{"formula": "Al₂FeTc", "sg": "#225", "case": "(111) surface plane", "xc": "r2SCAN", "surface energy [J/m²]": 2.02}
{"formula": "W2OsN", "sg": "P-6m2", "case": "(10-10) surface", "xc": "PBEsol", "surface energy [J/m²]": 3.38}
{"formula": "WErHoB₆", "sg": "#55", "case": "(010) surface plane", "xc": "r2SCAN+rVV10", "surface energy [J/m²]": 2.70}
{"formula": "BFO", "sg": "#148", "case": "(0001) surface plane", "xc": "r2SCAN+U+rVV10", "surface energy [J/m²]": 0.18}
{"formula": "Na5In2Ga3O10", "sg": "C2/m", "case": "(151) surface", "xc": "r2SCAN+rVV10", "surface energy [J/m²]": 0.88}
{"formula": "Ru2AlGe", "sg": "Fm-3m", "case": "(211) surface", "xc": "r2SCAN", "surface energy [J/m²]": 2.25}
{"formula": "CdZnNH₂F₃", "sg": "#4", "case": "(001) surface plane", "xc": "r2SCAN", "surface energy [J/m²]": 0.32}
{"formula": "BiTe₃", "sg": "#63", "case": "(150) surface plane", "xc": "r2SCAN+D4", "remark": "perhaps lowered by a distortion", "surface energy [J/m²]": 0.21}